Simulation summary

A Ga atom (neighbours O at 1.83, 1.86, 1.86 and 1.93 Å; nearest metal In at 2.99 Å) in low-density amorphous InGaZnO4 (4.75 g/cm³) (defect-free, melt-quenched sample 3) was studied in HSE06 ΔSCF on r2SCAN geometries (remark: not checked against measurements; a learned potential made the glass), where its core-level Ga 2p binding-energy shift (relative to its element's mean in the defect-free film) equals -0.05 eV.
The reaction GeCl4(g) → GeCl3* + Cl* (dissociative adsorption; GeCl3 goes to the Ge atom and Cl to the Si atom) at the two atoms of one dimer (bare Si and bare Ge) on hydrogen-passivated (2×1) reconstruction of the silicon (001) surface, outside the reaction site (2.36 nm² supercell) was studied in transition-state theory on rev-vdW-DF2//r2SCAN+rVV10 (remark: r2SCAN+rVV10 missed its lab check on barriers), where its log10 of the rate constant of crossing the barrier in s⁻¹ (from the adsorbed state, 800 °C) equals 12.0 and its log10 of the rate constant of crossing the barrier in s⁻¹ (from the adsorbed state, 1000 °C) equals 12.0.
O-deficient t-Hf0.5Zr0.5O2 (P42/nmc) with 3.12% of O sites vacant and uncompensated (zero external stress, random alloy modelled by one Hf16Zr16O62 SQS) was studied in HSE06 (remark: not checked against measurements), where its calculated band gap (counting any defect levels) equals 2.0 eV.
Within r2SCAN-D4/SMD//B3LYP-D4, aqueous Ge–O bond hydrolysis in the SiGe oxide cluster model Ge(OH)3-OSiH3 (+3 explicit H2O, pure H2O, associative) (remark: this method missed its lab check) is found to have a Gibbs energy barrier at 25 °C (largest rise from the reactants or any minimum reached first) of 37.4 kJ/mol and a log10 of the Eyring rate per bond in s⁻¹ (25 °C, in pure water) of 6.2.
Within LAK on r2SCAN geometries, an O atom (bonded to 2 Ga and 2 Zn; 3.79 Å from the defect) at an O vacancy holding one H (charge -1; as H on metal; the missing O was bonded to 3 Ga; nearest metals Ga at 1.4 Å, In at 2.1 Å, Zn at 2.4 Å, Ga at 3.3 Å and Ga at 3.4 Å) in amorphous InGaZnO_x (In/Ga/Zn molar ratio 1/3/2) (remark: such values missed their lab check; a learned potential made the glass; metals trap two of the electrons, and in HSE06 such forms are almost never as stable as charge +1) is found to have a quadrupole coupling C_Q of ¹⁷O of -2.23 MHz.
Within transition-state theory on rev-vdW-DF2//r2SCAN+rVV10, the reaction [C2H3O2]* + Mo(C6H6)2 → [C2H3O2]Mo(C6H6)* + C6H6 at a full inhibitor layer of acetic acid (bound by AcOH + OH* → C2H3O2* + H2O; 5.4 per nm²), less one molecule per cell, on amorphous Al2O3 with 7.2 OH per nm² (1.11 nm² cell, gas at 10 Pa) (remark: not checked against measurements; a lower path may exist; a structure isn't fully relaxed; from a constrained structure, not a true saddle; one patch of a glass that a learned potential made; the constraint may raise the top; the reference layer relaxed to a lower form; the slab has a lower form; the true top may be higher; with estimated vibrations) is found to have a log10 of the net rate per site in s⁻¹, ignoring competing reactions (150 °C) of -22.3, a log10 of the net rate per site in s⁻¹, ignoring competing reactions (250 °C) of -18.2 and a log10 of the net rate per site in s⁻¹, ignoring competing reactions (350 °C) of -15.4.
the (22-43) twin boundary in WC-type TaN was studied in r2SCAN (remark: not checked against measurements; the cut leaves faces that lie above the crystal's plain ones), where its work of separation equals 4.03 J/m².
Within HSE06 (partly with r2SCAN force constants) + T-matrix and Boltzmann transport, a Se_Si center in diamond cubic silicon (q = +1, S = 1/2, n_def = 1 × 10²⁰ cm⁻³, no scattering by free electrons or holes) (remark: the same calculation in r2SCAN missed its lab check on dopants that give free carriers; leaves out scattering by the defect's spin or reorientation; from a small supercell, whose images affect the defect strongly) is found to have a mean phonon-defect scattering rate from the mass change alone (1 THz) of 0.093 ns⁻¹, a mean phonon-defect scattering rate from the mass change alone (1.5 THz) of 0.57 ns⁻¹, a mean phonon-defect scattering rate from the mass change alone (2 THz) of 2.5 ns⁻¹, a mean phonon-defect scattering rate from the mass change alone (3 THz) of 57 ns⁻¹, a mean phonon-defect scattering rate from the mass change alone (4 THz) of 87 ns⁻¹ and a mean phonon-defect scattering rate from the mass change alone (6 THz) of 43 ns⁻¹.
c-CH(SiH3)CHCHCHCH on CoSi(100) with mixed Co/Si termination was studied in optB88-vdW//rev-vdW-DF2 (remark: the same calculation in rev-vdW-DF2 missed its lab check; some starts fell apart, so it may be short-lived), where its adsorption energy (negative if bound) equals -2.00 eV and its formation energy (against SiH4(g), CH4(g) and H2(g)) equals 3.96 eV.
perovskite SrTiO3:Hf (1 Hf_Ti per 4 f.u.) (epitaxial (001) film, -3% in-plane biaxial strain, P4 symmetry) was studied in r2SCAN+rVV10 (remark: not checked against measurements; for one orientation of the dopants), where its effective coordination number of Hf equals 5.9, its largest displacement of Hf from its ideal site equals 0.04 Å, its mean bond length of Ti equals 1.926 Å, its shortest bond of Ti equals 1.846 Å, its effective coordination number of Ti equals 5.6 and its largest displacement of Ti from its ideal site equals 0.17 Å.
the gas-phase reaction [InF]2 → 2 InF was studied in ωB97M-V//PBE0-D3(BJ), where its dissociation enthalpy at 298 K equals 136.4 kJ/mol, its Gibbs energy of reaction at 298 K and 1 bar equals 96 kJ/mol, its Gibbs energy of reaction at 500 K and 1 bar equals 68 kJ/mol and its Gibbs energy of reaction at 700 K and 1 bar equals 41 kJ/mol.
Mn at the Σ3 (111)[1-10] STGB of Mo (bcc) (dopant on Mo site, 2.91 dopant atoms/nm²) was studied in LDA + Landauer transport (remark: the same calculation in r2SCAN missed its lab check on pure metals' clean boundaries; what a magnetic solute adds depends strongly on the functional; the functionals differ on the solute's moment; may not be converged; its magnetic state is unsure), where its specific resistance of one spin channel alone (spin up) equals 1.62 fΩ m² and its specific resistance of one spin channel alone (spin down) equals 1.62 fΩ m².
Within HSE06, interstitial H in amorphous In-Zn oxide (In:Zn = 5:1) (174-atom sample no. 4) (remark: a learned potential made the glass; not checked against measurements; the RPA puts such levels lower in energy; the trap may ionise in a larger cell) is found to have a transition level below conduction band (+1/-1, between each charge's most stable site) of -0.77 eV.
Within DD-PBE0 on HSE06 geometries, Ge on Si's site next to a vacancy of N in beta-Si3N4 (P63/m) (charge 0, spin 1/2, on the N site with 3 Si at a mean 1.73 Å, about Cs symmetry, nucleus: Si with 3 N at 1.72 to 1.74 Å, with the most spin) is found to have a net spin on the atom (in its Voronoi cell) of 0.309 electrons.
a SnS2 monolayer on a polar CuInP2Se6 monolayer (√3×√3 SnS2 on the Cu-free side of the 1×1 polar layer, rotated 30°, polar layer strained to match and polarized away from the interface) was studied in rev-vdW-DF2 (remark: not checked against measurements), where its valence band maximum relative to the vacuum above equals -6.000 eV and its conduction band minimum relative to the vacuum above equals -5.409 eV.
An In atom (neighbours O at 2.10, 2.19, 2.28, 2.32 and 2.42 Å; H at 1.77 Å; nearest metal Ga at 3.10 Å; 1.77 Å from the defect) at interstitial H (charge -1; as H on metal; nearest metals In at 1.8 Å, In at 2.2 Å, Zn at 2.4 Å, In at 2.5 Å and In at 3.1 Å) in amorphous InGaZnO_x (In/Ga/Zn molar ratio 4/2/3) was studied in r2SCAN (remark: such values missed their lab check, which had only other elements; a learned potential made the glass; usually not the lowest form at this charge), where its quadrupole coupling C_Q of ¹¹⁵In equals -388 MHz and its field-gradient asymmetry η equals 0.25.